First-principles data

Task: estimate the DFT-PBEsol result for CoMn2Ta2V in Cmcm.
Answer: volume 13.0 Å³ per atom

Task: estimate the DFT (r2SCAN) result for Ga2InN6Sc3 in Amm2.
Answer: volume 12.9 Å³ per atom